Simulation summary

crystal & system & theory & remark & reaction energy for dissociation of the molecule into two hydroxyls [eV] \\
\hline
one extra H2O molecule (intact or dissociated into two OH groups) in low-density a-InGaZnO₄ (5.24 g/cm³) & at a site beside a void where it rests at charge 0 as two hydroxyls, with O bonded to In at 2.06 Å, In at 2.09 Å, and O bonded to Zn at 2.02 Å, In at 2.33 Å, In at 2.38 Å & HSE06 (relaxed in HSE06) & a learned potential made the glass; not checked against measurements, and a related check on crystals missed; one site in one model & -0.44 \\
water molecule taken up intact or as two OH groups by an amorphous oxide of indium, gallium and zinc in the atomic ratio 2:1:2 & at a site beside a void where it rests at charge 0 as two hydroxyls, with O bonded to Zn at 1.90 Å, In at 2.18 Å, and O bonded to Zn at 2.06 Å, Zn at 2.16 Å, Zn at 2.22 Å & DFT (r2SCAN) & a learned potential made the glass; not checked against measurements, and a related check on crystals missed; one site in one model; includes a lasting rearrangement of the glass & -0.26 \\
water molecule taken up intact or as two OH groups by an amorphous oxide of indium, gallium and zinc in the atomic ratio 3:1:1 & at a site beside a void where it rests at charge 0 as two hydroxyls, with O bonded to Zn at 2.05 Å, In at 2.10 Å, In at 2.53 Å, and O bonded to In at 2.19 Å, In at 2.22 Å, In at 2.33 Å & DFT (r2SCAN) & a learned potential made the glass; not checked against measurements, and a related check on crystals missed; one site in one model & -0.43 \\
one added water molecule (whole or as two hydroxyls) in amorphous Ga-Zn oxide (Ga:Zn = 1:5) & at a site beside a void where it rests at charge 0 as two hydroxyls, with O bonded to Zn at 2.02 Å, Zn at 2.03 Å, Zn at 2.22 Å, and O bonded to Zn at 1.99 Å, Zn at 2.03 Å, Zn at 2.08 Å & hybrid DFT (HSE06) & a learned potential made the glass; not checked against measurements, and a related check on crystals missed; one site in one model; includes a lasting rearrangement of the glass & -0.86 \\
water molecule taken up intact or as two OH groups by an amorphous oxide of indium, gallium and zinc in the atomic ratio 5:1:3 & at a site beside a void where it rests at charge 0 as two hydroxyls, with O bonded to Zn at 1.93 Å, In at 2.14 Å, and O bonded to In at 2.18 Å, Zn at 2.22 Å, In at 2.25 Å & HSE06 (relaxed in HSE06) & a learned potential made the glass; not checked against measurements, and a related check on crystals missed; one site in one model & -0.37 \\
one added water molecule (whole or as two hydroxyls) in amorphous In-Ga oxide (In:Ga = 1:2) & at a site beside a void where it rests at charge 0 as two hydroxyls, with O bonded to Ga at 1.92 Å, Ga at 2.12 Å, In at 2.48 Å, and O bonded to Ga at 1.98 Å, Ga at 1.98 Å & HISS & a learned potential made the glass; not checked against measurements, and a related check on crystals missed; one site in one model & -1.23 \\
one added water molecule (whole or as two hydroxyls) in amorphous In-Zn oxide (In:Zn = 1:1) & at a site beside a void where it rests at charge 0 as two hydroxyls, with O bonded to Zn at 1.96 Å, In at 2.11 Å, and O bonded to In at 2.22 Å, In at 2.23 Å, In at 2.55 Å & hybrid DFT (HSE06) & a learned potential made the glass; not checked against measurements, and a related check on crystals missed; one site in one model & -0.49 \\
one added water molecule (whole or as two hydroxyls) in amorphous In-Ga oxide (In:Ga = 1:1) & at a site beside a void where it rests at charge 0 as two hydroxyls, with O bonded to Ga at 1.86 Å, In at 2.05 Å, and O bonded to In at 2.12 Å, In at 2.17 Å & DD-PBE0 & a learned potential made the glass; not checked against measurements, and a related check on crystals missed; one site in one model; includes a lasting rearrangement of the glass & -0.55 \\
one added water molecule (whole or as two hydroxyls) in amorphous In-Ga oxide (In:Ga = 2:1) & at a site beside a void where it rests at charge 0 as two hydroxyls, with O bonded to Ga at 1.88 Å, Ga at 1.98 Å, and O bonded to In at 2.14 Å, In at 2.20 Å & DFT (r2SCAN) & a learned potential made the glass; not checked against measurements, and a related check on crystals missed; one site in one model & -0.17 \\
water molecule taken up intact or as two OH groups by an amorphous oxide of indium, gallium and zinc in the atomic ratio 3:1:2 & at a site beside a void where it rests at charge 0 as two hydroxyls, with O bonded to Zn at 2.06 Å, In at 2.14 Å, and O bonded to Ga at 1.96 Å, In at 2.34 Å & DD-PBE0 & a learned potential made the glass; not checked against measurements, and a related check on crystals missed; one site in one model & -0.21 \\
one added water molecule (whole or as two hydroxyls) in amorphous In-Ga oxide (In:Ga = 3:1) & at a site beside a void where it rests at charge 0 as two hydroxyls, with O bonded to Ga at 2.17 Å, In at 2.21 Å, In at 2.29 Å, and O bonded to In at 2.16 Å, In at 2.19 Å, In at 2.35 Å & HISS & a learned potential made the glass; not checked against measurements, and a related check on crystals missed; one site in one model & -1.23 \\
one added water molecule (whole or as two hydroxyls) in amorphous In-Ga-Zn oxide (In:Ga:Zn = 5:1:6) & at a site beside a void where it rests at charge 0 as two hydroxyls, with O bonded to Zn at 2.01 Å, Zn at 2.18 Å, In at 2.21 Å, and O bonded to Ga at 2.04 Å, In at 2.35 Å, Zn at 2.38 Å & HSE06 (relaxed in HSE06) & a learned potential made the glass; not checked against measurements, and a related check on crystals missed; one site in one model; includes a lasting rearrangement of the glass & -0.51 \\
water molecule taken up intact or as two OH groups by an amorphous oxide of indium, gallium and zinc in the atomic ratio 1:1:4 & at a site beside a void where it rests at charge 0 as two hydroxyls, with O bonded to Zn at 2.06 Å, Zn at 2.14 Å, In at 2.20 Å, and O bonded to Zn at 2.06 Å, In at 2.20 Å & DD-PBE0 & a learned potential made the glass; not checked against measurements, and a related check on crystals missed; one site in one model & -1.94 \\
water molecule taken up intact or as two OH groups by an amorphous oxide of indium, gallium and zinc in the atomic ratio 2:3:1 & at a site beside a void where it rests at charge 0 as two hydroxyls, with O bonded to Ga at 2.08 Å, In at 2.20 Å, In at 2.36 Å, and O bonded to In at 2.11 Å, In at 2.22 Å & DD-PBE0 & a learned potential made the glass; not checked against measurements, and a related check on crystals missed; one site in one model & -0.49 \\
one added water molecule (whole or as two hydroxyls) in amorphous In-Zn oxide (In:Zn = 1:2) & at a site beside a void where it rests at charge 0 as two hydroxyls, with O bonded to Zn at 1.99 Å, In at 2.18 Å, In at 2.36 Å, and O bonded to In at 2.20 Å, In at 2.21 Å, Zn at 2.46 Å & HISS & a learned potential made the glass; not checked against measurements, and a related check on crystals missed; one site in one model & -0.77 \\
one added water molecule (whole or as two hydroxyls) in amorphous In2O3 & mean over sites beside voids & HSE06 (relaxed in HSE06) & a learned potential made the glass; not checked against measurements, and a related check on crystals missed & -0.58 \\
water molecule taken up intact or as two OH groups by an amorphous oxide of indium, gallium and zinc in the atomic ratio 3:2:1 & at a site beside a void where it rests at charge 0 as two hydroxyls, with O bonded to Ga at 1.92 Å, In at 2.19 Å, In at 2.40 Å, and O bonded to In at 2.07 Å, In at 2.13 Å & HISS & a learned potential made the glass; not checked against measurements, and a related check on crystals missed; one site in one model & -0.50 \\
one added water molecule (whole or as two hydroxyls) in amorphous Ga-Zn oxide (Ga:Zn = 2:1) & at a site beside a void where it rests at charge 0 as two hydroxyls, with O bonded to Ga at 1.88 Å, Ga at 1.95 Å, and O bonded to Ga at 1.83 Å & HSE06 (relaxed in HSE06) & a learned potential made the glass; not checked against measurements, and a related check on crystals missed; one site in one model; includes a lasting rearrangement of the glass & -0.42 \\
one added water molecule (whole or as two hydroxyls) in amorphous Ga-Zn oxide (Ga:Zn = 5:1) & at a site beside a void where it rests at charge 0 as two hydroxyls, with O bonded to Ga at 1.97 Å, Ga at 2.08 Å, Ga at 2.11 Å, and O bonded to Ga at 1.86 Å, Ga at 2.15 Å & HSE06 (relaxed in HSE06) & a learned potential made the glass; not checked against measurements, and a related check on crystals missed; one site in one model & -0.17 \\
water molecule taken up intact or as two OH groups by an amorphous oxide of indium, gallium and zinc in the atomic ratio 1:1:2 & at a site beside a void where it rests at charge 0 as two hydroxyls, with O bonded to Ga at 1.86 Å, In at 2.21 Å, and O bonded to Zn at 1.96 Å, Zn at 2.11 Å, In at 2.22 Å & DFT (r2SCAN) & a learned potential made the glass; not checked against measurements, and a related check on crystals missed; one site in one model & -0.88 \\
one added water molecule (whole or as two hydroxyls) in amorphous In-Zn oxide (In:Zn = 2:1) & at a site beside a void where it rests at charge 0 as two hydroxyls, with O bonded to Zn at 1.94 Å, In at 2.18 Å, Zn at 2.23 Å, and O bonded to Zn at 2.20 Å, In at 2.20 Å, In at 2.21 Å & HISS & a learned potential made the glass; not checked against measurements, and a related check on crystals missed; one site in one model & -0.56 \\
water molecule taken up intact or as two OH groups by an amorphous oxide of indium, gallium and zinc in the atomic ratio 1:4:1 & at a site beside a void where it rests at charge 0 as two hydroxyls, with O bonded to Ga at 1.97 Å, In at 2.19 Å, and O bonded to Ga at 1.97 Å, Ga at 2.04 Å, Zn at 2.44 Å & DFT (r2SCAN) & a learned potential made the glass; not checked against measurements, and a related check on crystals missed; one site in one model; includes a lasting rearrangement of the glass & -0.28 \\
water molecule taken up intact or as two OH groups by an amorphous oxide of indium, gallium and zinc in the atomic ratio 4:1:1 & at a site beside a void where it rests at charge 0 as two hydroxyls, with O bonded to Ga at 1.86 Å, In at 2.19 Å, and O bonded to Zn at 2.10 Å, In at 2.25 Å, In at 2.27 Å & DD-PBE0 & a learned potential made the glass; not checked against measurements, and a related check on crystals missed; one site in one model & -0.59 \\
water molecule taken up intact or as two OH groups by an amorphous oxide of indium, gallium and zinc in the atomic ratio 1:2:1 & at a site beside a void where it rests at charge 0 as two hydroxyls, with O bonded to Ga at 1.94 Å, Zn at 2.23 Å, In at 2.29 Å, and O bonded to Ga at 2.10 Å, Ga at 2.13 Å, Zn at 2.44 Å & HSE06 (relaxed in HSE06) & a learned potential made the glass; not checked against measurements, and a related check on crystals missed; one site in one model & -0.04 \\
one added water molecule (whole or as two hydroxyls) in amorphous In-Zn oxide (In:Zn = 5:1) & at a site beside a void where it rests at charge 0 as two hydroxyls, with O bonded to In at 2.25 Å, In at 2.33 Å, In at 2.36 Å, and O bonded to In at 2.18 Å, In at 2.28 Å, In at 2.35 Å & HISS & a learned potential made the glass; not checked against measurements, and a related check on crystals missed; one site in one model & -1.21 \\
one added water molecule (whole or as two hydroxyls) in amorphous Ga-Zn oxide (Ga:Zn = 1:2) & at a site beside a void where it rests at charge 0 as two hydroxyls, with O bonded to Ga at 1.90 Å, Zn at 2.02 Å, Zn at 2.43 Å, and O bonded to Zn at 1.96 Å, Zn at 1.97 Å & DFT (r2SCAN) & a learned potential made the glass; not checked against measurements, and a related check on crystals missed; one site in one model & -0.26 \\
one added water molecule (whole or as two hydroxyls) in amorphous In-Zn oxide (In:Zn = 1:5) & at a site beside a void where it rests at charge 0 as two hydroxyls, with O bonded to Zn at 1.94 Å, Zn at 2.08 Å, Zn at 2.12 Å, and O bonded to Zn at 1.95 Å, Zn at 1.99 Å, Zn at 2.44 Å & HSE06 (relaxed in HSE06) & a learned potential made the glass; not checked against measurements, and a related check on crystals missed; one site in one model; includes a lasting rearrangement of the glass & -0.92 \\
one added water molecule (whole or as two hydroxyls) in amorphous In-Zn oxide (In:Zn = 1:3) & at a site beside a void where it rests at charge 0 as two hydroxyls, with O bonded to Zn at 2.00 Å, Zn at 2.02 Å, Zn at 2.04 Å, and O bonded to In at 2.16 Å, Zn at 2.21 Å, Zn at 2.26 Å & HSE06 (relaxed in HSE06) & a learned potential made the glass; not checked against measurements, and a related check on crystals missed; one site in one model & -0.33 \\
one added water molecule (whole or as two hydroxyls) in amorphous Ga2O3 & at a site beside a void where it rests at charge 0 as two hydroxyls, with O bonded to Ga at 1.90 Å, Ga at 1.97 Å, and O bonded to Ga at 1.91 Å, Ga at 2.02 Å & HSE06 (relaxed in HSE06) & a learned potential made the glass; not checked against measurements, and a related check on crystals missed; one site in one model & -0.38 \\
water molecule taken up intact or as two OH groups by an amorphous oxide of indium, gallium and zinc in the atomic ratio 1:3:6 & at a site beside a void where it rests at charge 0 as two hydroxyls, with O bonded to Zn at 2.02 Å, Zn at 2.12 Å, In at 2.28 Å, and O bonded to Zn at 1.97 Å, Ga at 1.99 Å & HSE06 (relaxed in HSE06) & a learned potential made the glass; not checked against measurements, and a related check on crystals missed; one site in one model & -0.38 \\
water molecule taken up intact or as two OH groups by an amorphous oxide of indium, gallium and zinc in the atomic ratio 4:2:3 & at a site beside a void where it rests at charge 0 as two hydroxyls, with O bonded to Zn at 2.12 Å, In at 2.18 Å, In at 2.21 Å, and O bonded to In at 2.19 Å, In at 2.25 Å, In at 2.43 Å & hybrid DFT (HSE06) & a learned potential made the glass; not checked against measurements, and a related check on crystals missed; one site in one model & -0.74 \\
water molecule taken up intact or as two OH groups by an amorphous oxide of indium, gallium and zinc in the atomic ratio 2:1:1 & at a site beside a void where it rests at charge 0 as two hydroxyls, with O bonded to Ga at 1.86 Å, Zn at 1.95 Å, and O bonded to Ga at 2.03 Å, Zn at 2.05 Å, In at 2.21 Å & hybrid DFT (HSE06) & a learned potential made the glass; not checked against measurements, and a related check on crystals missed; one site in one model & -0.65 \\